Calculated properties

MnAuO3 in P2_1/m, neutral O vacancy (VO) (next to 1 Au and 2 Mn), periodic cell with 30 atoms
functional: r²SCAN+rVV10
remark: not the ground state
net spin magnetization integrated over the cell: 24 μB
maximum local spin moment: 3.459 μB